Simulation summary

Task: estimate the r²SCAN result for Ba₂Ga₃Si (#69).
Answer: CIE 1976 lightness 70, a* coordinate in CIELAB color space 5, b* 1 and CIELAB chroma C* 5

Q: What does r²SCAN give for SnGe2O4 (P42/mbc)?
A: The formation energy from the elements is -1.44 eV/atom.

Task: estimate the r²SCAN result for Ga₁₆Ni₃Y₄ (#123).
Answer: mean Bader charge on yttrium atoms 1.53 e, mean Bader charge on nickel atoms -0.53 e and mean Bader charge on gallium atoms -0.28 e

Q: What does r2SCAN+rVV10 give for FRhSe (#12)?
A: The electron effective mass along c is 0.44 mₑ, the effective mass of electrons normal to the (100) plane is 0.64 mₑ and the conduction-band effective mass along b is 0.88 mₑ.

Task: estimate the r2SCAN+rVV10 result for C₁₀H₁₂ClCuNO₄ (#2).
Answer: magnetic moment 0.00 μ_B/atom

Q: What does r²SCAN give for Fe₄SiY (#65) (remark: metallic, and in good metals electrons carry most of the heat)?
A: The K/G is 1.60, the compressional wave velocity is 6.03 km s⁻¹, the shear sound velocity is 3.52 km s⁻¹, the Debye-averaged speed of sound is 3.91 km s⁻¹, the T_Debye is 476 K and the amorphous limit of the lattice thermal conductivity is 1.2 W/m-K.

Task: estimate the r²SCAN result for P₂YZr (#166).
Answer: CIE 1976 lightness 65, a* coordinate in CIELAB color space -1, b* -6 and CIELAB chroma C* 6

Task: estimate the r2SCAN+rVV10 result for C₁₅H₁₅N₃O₃S (#2).
Answer: S-site V_zz -2.63 ×10²¹ V/m², quadrupole asymmetry parameter for sulfur 0.29, absolute value of the nuclear quadrupole coupling constant of sulfur 4.41 MHz and highest ν_NQR(S) 2.23 MHz

Task: estimate the r²SCAN result for As₂NbV (#62).
Answer: ρλ product along the least favorable axis 238 ×10⁻¹⁶ Ω m²

Q: What does r²SCAN give for Ge₂La₃Pd₄ (#12)?
A: The mean atomic volume is 22.9 A^3/atom.

Q: What does r2SCAN shifted to the HSE06 gap + spin-orbit coupling give for K6U5O15(AsO4)2 (P21/c)?
A: The static index of refraction (electronic only) is 1.82, the ε_∞ is 3.31, the n(589 nm) is 1.86, the birefringence in the long-wavelength limit is 0.072, the birefringence at 589 nm is 0.051 and the ν_d is 25.

Task: estimate the r²SCAN result for Al₂FeRh (#123).
Answer: electronic DOS at the Fermi energy 0.17 per eV per atom

Task: estimate the r²SCAN result for Ag₇F₁₂Rh (#148).
Answer: electronic DOS at the Fermi energy 0.41 per eV per atom

Q: What does r²SCAN give for F₆HgMg₂ (#162)?
A: The electron band mass is 0.62 mₑ.

Q: What does r²SCAN give for Ir₂Ru (#139)?
A: The density of states at the Fermi energy including spin-orbit interaction is 0.80 per eV per atom and the cohesive energy E_c including the spin-orbit interaction is 6.34 eV/atom.

Q: What does r²SCAN give for Cs₃H₈NaZn₂ (#164)?
A: The mean atomic volume is 19.1 A^3/atom.